Calculated properties

Q: What does r2SCAN+D3(BJ) give for a two-dimensional crystal of berndtite (tin(IV) sulfide) (P-3m1) (4 layers thick)?
A: The m<sub>e</sub>* is 0.40 m₀.

Q: What does PBE+D3(BJ) give for a sheet of SnSSe (C2/m) (2 layers) (remark: doubtful)?
A: The m<sub>e</sub>* is 0.34 m₀.

Q: What does rev-vdW-DF2 give for ScGe<sub>2</sub>SbSe<sub>5</sub> (P3m1) (remark: doubtful)?
A: The m<sub>e</sub>* is 0.58 m₀.

Q: What does RPBE give for HfTiSn<sub>2</sub>O<sub>8</sub> (Imm2)?
A: The m<sub>e</sub>* is 0.51 m₀.

Q: What does DFT-PBE give for InAl<sub>2</sub>N<sub>3</sub> (Cm)?
A: The m<sub>e</sub>* is 0.23 m₀.

Q: What does DFT-PBEsol give for Ag<sub>3</sub>CuI<sub>4</sub> (P-43m)?
A: The m<sub>e</sub>* is 0.15 m₀.

Task: estimate the DFT-PBE result for magnesium metasilicate (C2/m).
Answer: m<sub>e</sub>* 0.42 m₀

Q: What does DFT (LDA) give for CoIrCl<sub>6</sub> (C2)?
A: The m<sub>e</sub>* is 2.25 m₀.